First-principles data

1. Al3 Hf3 Zn2 (space group #63): DFT-r2SCAN mean Bader atomic volume of hafnium 16.7 Å³, mean Bader atomic volume of zinc 22.1 Å³, mean Bader atomic volume of aluminum 15.2 Å³
2. Gd1 O12 P4 Tl1 (space group #15): DFT-r2SCAN mean Bader atomic volume of thallium 30.2 Å³, mean Bader atomic volume of gadolinium 14.0 Å³, mean Bader atomic volume of phosphorus 2.9 Å³, mean Bader atomic volume of oxygen 15.7 Å³